rev-vdW-DF2//r2SCAN+rVV10 run on fluorinated wurtzite ZnO(10-10), with 11.9 F per nm², reaction Zn(py)* + pyridine(g) → Zn(py)2* (py = pyridine) at a top Zn atom (originally bonded to 4 F and 1 O), 1.34 nm² cell (remark: not checked against measurements; a state may be metastable; the surface is metastable, as it has a lower form) finished: ΔE of ligand uptake = -1.41 eV
RPBE//rev-vdW-DF2 run on the reaction Ru(tmm)(CO)3* + O* → Ru(tmm)(CO)2* + CO2* on Ru(0001) precovered with 10.1 O per nm², 1.59 nm² cell, tmm: trimethylenemethane (remark: the barrier may be far too high, as the path may not begin at the reactant's lowest pose; the barrier may be too low, as DFT didn't follow the whole path; DFT didn't follow the whole path) finished: transition-state energy relative to the separately adsorbed reactants = 1.77 eV
r2SCAN run on amorphous multicomponent oxide with In, Ga and Zn cations in a mole ratio of 2:1:3, Ga atom (bonded to 4 O at 1.84 to 1.90 Å), pristine structure from quench run 2 (remark: such values missed their lab check; a learned potential made the glass) finished: ⁷¹Ga quadrupole coupling C_Q (eQV_zz/h) = -8.1 MHz, quadrupolar asymmetry parameter ηQ = 0.70
optB88-vdW//rev-vdW-DF2 run on Ru(C₂H₅)F₄* + H* → RuF₄* + C₂H₆* on Al-terminated RuAl(100) (remark: the same calculation in rev-vdW-DF2 missed its lab check; the saddle is only one stage's, and another may be higher; a much lower path may exist; DFT didn't follow the whole path) finished: transition-state energy relative to the separately adsorbed reactants = 1.42 eV
r2SCAN with HSE06 band edges run on YAG (Y₃Al₅O₁₂), phosphorus atom occupying an yttrium lattice site (PY) (remark: a further charge may be stable) finished: maximum stable charge state = 2 e, lowest stable charge state = 0.00 e
transition-state theory on r2SCAN+rVV10 (no better than guessing on published processes) run on bare tungsten(110) versus amorphous SiO₂, OH coverage 4.1 nm⁻², initial uptake of tetraisopropoxohafnium after the inhibitor acetylacetone (enol) (100 Pa; a full layer wherever it stays), precursor pressure at the surface 10 Pa (remark: this method missed its lab check on sticking probabilities; first steps on ideal surfaces, not a film's selectivity; one patch of a glass that a learned potential made; the slab has a lower form; this approach missed its lab check on selectivity; uptake on W(110) may be too high) finished: decadic logarithm of the uptake rate ratio r(W(110))/r(SiO₂) at 150 °C = -24.1, decadic logarithm of the uptake rate ratio r(W(110))/r(SiO₂) at 250 °C = -21.4, decadic logarithm of the uptake rate ratio r(W(110))/r(SiO₂) at 350 °C = -19.6
LDA on r2SCAN geometries run on SiC (space group P6₃mc, No. 186), γ-line for a rigid shift of 1/3[1̄100] on the (0001) plane, 4H crystal, shear across the narrowly spaced glide-set layers (remark: not checked against measurements) finished: unstable stacking fault energy γ_usf with relaxation only normal to the slip plane = 3097 mJ/m², γ-surface energy at the full slip vector, atoms relaxed only perpendicular to the slip plane = 20.5 mJ/m²
rev-vdW-DF2 run on Al(Me-amd)I2 adsorbed on Al/Co-terminated CoAl(110), Me-amd: N,N'-dimethylacetamidinate (remark: an adsorbate has partly split) finished: change in zero-point energy upon adsorption = 0 eV, q_Bader(ads) = 0.21 e, change in work function due to adsorption of one adsorbate per 0.91 nm² = -1.79 eV, upper end of the adsorbate's harmonic vibrational spectrum = 3056 1/cm
r2SCAN run on 4H-SiC (P63mc) with Al on 2.78% of the Si sites (1.3×10²¹ cm⁻³), periodic array of neutral dopants, site beside 4 C (hexagonal), at the undoped r2SCAN lattice, site symmetry 3m (remark: not checked against measurements; another form is close in energy, and other methods may prefer it) finished: ⟨dNN⟩ around Al = 1.973 angstrom, shortest Al nearest-neighbor distance = 1.966 angstrom, largest first-shell Al–neighbor separation = 1.975 angstrom, Al offset from the regular lattice position = 0.01 angstrom, average bond length of the replaced host atom before doping = 1.888 angstrom, direction-averaged linear strain of the lattice at zero stress = 0.156 %
LAK on r2SCAN geometries run on amorphous In-Ga-Zn oxide (In:Ga:Zn = 2:1:1), O atom (bonded to 1 In and 2 Ga; 3.80 Å from the defect) at an O vacancy holding one H (charge -1; as H on metal; the missing O was bonded to 1 In, 1 Ga and 1 Zn; nearest metals In at 2.2 Å, In at 2.6 Å, Ga at 3.3 Å, Zn at 3.6 Å and Ga at 3.8 Å) (remark: such values missed their lab check; a learned potential made the glass; it may ionize in a larger cell; metals trap two of the electrons, and in HSE06 such forms are almost never as stable as charge +1; includes a lasting rearrangement of the glass) finished: oxygen-17 quadrupolar coupling C_Q = 5.46 MHz
ωB97X-D3(BJ) run on the transition state of the gas-phase ligand exchange Pt(MeCp)(CH3)3 + AlH(CH3)2 → PtH(MeCp)(CH3)2 + Al(CH3)3, singlet path, step 1 of 2 finished: absolute value of the imaginary frequency = 273 1/cm, Pt–Al distance for the extra bond between the two reactants = 2.94 angstrom, Pt-Al Mayer bond order (extra bond between the reactants) = 0.13, Hirshfeld fragment charge (first reactant) = 0.18 e
CCSD(T)//ωB97X-D3(BJ) run on gaseous GeF4, name: germanium tetrafluoride (remark: not checked against measurements) finished: adiabatic ionisation potential (AIP) = 15.08 eV, vertical first electron affinity = 0.15 eV, adiabatic electron affinity Eea = 1.23 eV, vertical detachment energy (VDE) of the anion = 3.61 eV
rev-vdW-DF2 on r2SCAN+rVV10 geometries run on HfSiO₄ in the amorphous state, one triplet O2 molecule, lowest-energy site in one cell, centered 3.1 Å from the nearest atom of the pristine glass, shortest contact O–Hf 2.78 Å (remark: not checked against measurements; a learned potential made the glass; bonds of the glass change; the search can miss sites where the gas takes an electron or reacts) finished: solution energy (relative to the free gas, negative if bound) = -0.31 eV
HSE06-D3//r2SCAN+rVV10 run on Si(nPr)Cl3 adsorbed on amorphous HfO2 with 6.7 OH per nm², coverage 0.84 per nm², intact (remark: not checked against measurements; one small patch, and a learned potential made the glass; at best metastable, as a reacted form is lower in r2SCAN+rVV10) finished: adsorption energy, defined as E(adsorbate/surface) − E(surface) − E(free adsorbate) = -1.19 eV
LAK on r2SCAN geometries run on amorphous indium-gallium oxide (1:1 In:Ga), O atom (neighbours Ga at 1.82 Å (which has 4 O), Ga at 1.90 Å (4 O), In at 2.25 Å (5 O), In at 2.56 Å (7 O); 2.57 Å from the defect) at an O vacancy (charge +2; the missing O was bonded to 2 In and 1 Ga; nearest metals Ga at 2.5 Å, In at 2.5 Å, In at 2.6 Å, Ga at 2.7 Å and In at 3.4 Å) (remark: such values missed their lab check; a learned potential made the glass) finished: oxygen-17 quadrupolar coupling C_Q = 4.50 MHz, quadrupolar asymmetry parameter ηQ = 0.36
HSE06-D3(BJ)//r2SCAN+rVV10 run on amorphous Si3N4 with 4.3 NH2 and 4.3 NH per nm², reaction N-H* + Ru(EtCp)(dmpd) → N-Ru(EtCp)* + Hdmpd (Ru(EtCp)(dmpd) = (2,4-dimethylpentadienyl)(ethylcyclopentadienyl)ruthenium) at a full inhibitor layer of acetic acid (bound by AcOH + NH2* → C2H3O2* + NH3; 4.3 per nm²), 1.16 nm² cell (remark: not checked against measurements; from a constrained structure, not a true saddle; its edge-sharing tetrahedra may be unusually reactive; one patch of a glass that a learned potential made; the slab has a lower form) finished: transition-state energy relative to the separated reactants = 2.21 eV, surface reaction barrier starting from the adsorbed state = 3.21 eV, TS energy on the inhibited surface relative to that on the uninhibited surface, each at its best site = 1.97 eV
r2SCAN+rVV10 run on erbium-doped wurtzite AlN (33.3% of cation sites), zero stress, one Al₃₂Er₁₆N₄₈ SQS supercell, best unconstrained minimum-energy path found for switching 48 f.u. (remark: 4f levels left out) finished: volume per cation site at the transition state = 25.29 Å3, (c/a)_TS = 1.588, theoretical VBM–CBM gap (at the transition state) = 3.08 eV
r2SCAN+rVV10 run on Rh/1H-MoSe₂ monolayer with one upper-face Se monovacancy (one Rh atom, no substrate) (remark: not checked against measurements) finished: energy barrier for penetration through the sheet from above, measured from the landing site = 3.29 eV, through-layer migration barrier for an atom landing on the lower face, relative to its landing site = 1.21 eV
PBEsol run on θ-TaN, titanium-vacancy pair (TiTa–VTa), at the lowest point of the migration energy curve (remark: not checked against measurements) finished: relaxation volume ΔV_rel = -5.5 Å3, local moment of the impurity atom = 0.0 μB, total magnetization change on defect formation = 0.0 μB
PBEsol run on Ga-doped rocksalt Al₀.₆₇Sc₀.₃₃N with 25% of the cation sites substituted, relaxed lattice parameters and positions (zero stress), one Al₂₀Sc₁₆Ga₁₂N₄₈ SQS, no configurational averaging finished: lattice constant a = 4.251 angstrom
rev-vdW-DF2 run on gaseous Os(C6H8)(C6H6) (C6H8 has SMILES C1=CCCC=C1), from the crystal with space group P212121, 4 formula units per primitive cell, hypothetical packing copied from the Ru analogue finished: μ = 1.56 D, mean r(Os–C) = 2.206 angstrom
DLPNO-CCSD(T)/CBS//B3LYP-D4 plus ωB97M-V/SMD solvation run on aqueous oxidation of the Si-C bond of SiF3-CH3 (a cluster model of a low-k organosilicate) by HO2⁻, stepwise oxidation mechanism, 3 additional explicit waters, etchant concentration 1 mol/L (remark: this method missed its lab check; B3LYP-D4 and ωB97M-V disagree, so the saddle may be misplaced) finished: ΔG‡ at 25 °C (maximum rise in G from the reactants or any prior on- or off-path minimum) = 98.6 kJ/mol, base-10 logarithm of the per-bond Eyring rate in s⁻¹ at 25 °C and an etchant concentration of 1 mol L⁻¹ = -4.5
r2SCAN+rVV10 run on Ag adatom on bare AlN(101̄0), without surface reaction (remark: this method missed its lab check) finished: energy released on adsorbing a free atom from vacuum (positive if exothermic) = 1.68 eV
HSE06 on r2SCAN geometries run on amorphous In-Ga-Zn oxide (In:Ga:Zn = 2:3:1), O atom (bonded to 2 Ga and 1 Zn; 3.41 Å from the defect) at an O vacancy (charge +2; the missing O was bonded to 1 In, 2 Ga and 1 Zn; nearest metals Ga at 1.9 Å, Ga at 2.2 Å, Zn at 2.3 Å, In at 2.7 Å and Ga at 3.0 Å) (remark: such values missed their lab check; a learned potential made the glass) finished: oxygen-17 quadrupolar coupling C_Q = 4.85 MHz